Calculated properties

[r2SCAN] Ge4Se3S (Pmn21), (100) surface, ending in Ge2Se2 over Ge2SeS, from the bulk band edges: electron affinity = 3.67 eV
[r2SCAN+rVV10 with HSE06 band edges] KBiS2 (R-3m), Ni on Bi's site, in the growth that favours it most (remark: further charges may be stable): formation energy with Fermi level at valence band top (charge -3) = 6.96 eV
[r2SCAN] Sn2OF5(001) (C2/m, #12), top layer a half layer of Sn, then F: outer atoms move out from slab middle (Sn) = -0.42 Å
[r2SCAN with HSE06 band edges] Bi2Si3O9 (P6_3/m, #176), substitutional nitrogen on the oxygen site, 12i site, fractional coordinates 0.08, 0.66, 0.61, growth regime where this defect forms most readily: formation energy with Fermi level in mid gap = 2.91 eV
[r2SCAN+rVV10] In3SbS6(001) (P2_1/m, #11), top layer S, then In, S and In: calculated gap at face = 1.85 eV
[RPA+ on HSE06's orbitals] rock-salt RbF, rubidium vacancy migration, charge state -1: migration barrier (one hop, over the shortest distance, 3.99 Å) = 0.75 eV
[r2SCAN+rVV10 with HSE06 band edges] 2H-MoS2 (P63/mmc), Cu on Mo's site, in the growth that favours it most: formation energy with Fermi level at valence band top (charge +1) = 3.73 eV, formation energy with Fermi level at valence band top (charge 0) = 3.71 eV, formation energy with Fermi level at valence band top (charge -1) = 4.26 eV, formation energy with Fermi level at valence band top (charge -2) = 5.30 eV, formation energy with Fermi level at valence band top (charge -3) = 6.91 eV, formation energy with Fermi level at valence band top (charge -4) = 9.11 eV
[HSE06] Ba3CoSb2O9(10-10) (P6_3/mmc, #194), top layer a half layer of Ba2Co2, then O, from the bulk band edges: electron affinity = 1.30 eV